Simulation summary

- In5IrSc [P4/mmm, #123]: r2SCAN meta-GGA reflectivity (450 nm) 53 %, reflectivity (550 nm) 55 %, reflectivity (633 nm) 58 %, reflectivity (650 nm) 58 %
- AlCuPdPt [F-43m, #216]: r2SCAN meta-GGA reflectivity (450 nm) 47 %, reflectivity (550 nm) 57 %, reflectivity (633 nm) 60 %, reflectivity (650 nm) 61 %
- CsCl-type TlTm: r2SCAN meta-GGA reflectivity (450 nm) 67 %, reflectivity (550 nm) 63 %, reflectivity (633 nm) 61 %, reflectivity (650 nm) 61 %
- YPt2Al [P63/mmc]: r2SCAN meta-GGA reflectivity (450 nm) 44 %, reflectivity (550 nm) 48 %, reflectivity (633 nm) 57 %, reflectivity (650 nm) 59 %